Calculated properties

## EuIrIn4 [Cmcm]
r2SCAN results
largest sphere-integrated spin magnetic moment: 6.83 μB

## MgFe2(PO4)2 [C2/c]
r2SCAN+U results
formation energy per atom: -2.38 eV atom⁻¹